Simulation summary

Crystal  Symmetry  System  Method  Remark  Substitutional energy [eV]
HfZrVN3  P3m1  W substituting for Zr, 1 in 4  PET-OMat-S (machine-learned potential)  -  3.6
WGeSi  Cm, #8  substitutional As impurity at the Si site (As(Si)) (next to 5 Ge and 5 W), 1 in 12  PET-OMat-S (machine-learned potential)  -  0.9
SnP  P-3m1  Pb substituting for Sn, 1 in 18  PBE  -  0.2
InGa2AlO6  R3  Sn substituting for Ga (site 2 of 2), 1 in 8  RPBE+D3  doubtful: it includes the strain energy of another functional's geometry  2.0
HfIr3  Pm-3m, #221  substitutional Sc impurity at the Hf site (Sc(Hf)), 1 in 8  PBEsol  -  0.9
Sn2S3Te  R-3m, #166  substitutional Cl impurity at the Te site (Cl(Te)), 1 in 4  PBE+D3  -  -1.2
Cu3Se2  Cmm2  P substituting for Se (8-fold site), 1 in 12  PBEsol  -  0.3
Sr3LaSi8  R32, #155  substitutional As impurity at the Si site (As(Si)) (site 1 of 2), 1 in 16  r²SCAN+SOC  doubtful: it includes the strain energy of another functional's geometry  -0.3
IrRh2Sn  I4/mmm, #139  substitutional Ag impurity at the Ir site (Ag(Ir)), 1 in 8  PBEsol  -  -0.5
Li2SnWO6  R3  Cd substituting for Li (site 1 of 2), 1 in 8  PBEsol  -  3.4
Sn2Si3C4Ge  Cm, #8  substitutional N impurity at the C site (N(C)) (site 3 of 4), 1 in 12  r²SCAN+D3(BJ)-ATM  doubtful: it includes the strain energy of another functional's geometry  0.2
Pb4S3Se  Pmmm, #47  substitutional Sb impurity at the Se site (Sb(Se)), 1 in 4  PBEsol  doubtful  1.8
HCdOCl  P63mc, #186  substitutional Br impurity at the Cl site (Br(Cl)), 1 in 8  MS2  doubtful: it includes the strain energy of another functional's geometry  0.4
L12 lanthanum tristannide  Pm-3m, #221  substitutional Y impurity at the La site (Y(La)), 1 in 8  SevenNet-l3i5 (machine-learned potential)  -  0.6
cadmium indium oxide  I41/amd, #141  substitutional F impurity at the O site (F(O)), 1 in 16  SevenNet-0 (machine-learned potential)  -  -0.7
LiSi2N3  Cmc21, #36  substitutional Sb impurity at the Si site (Sb(Si)), 1 in 12  PET-OMat-S (machine-learned potential)  -  5.7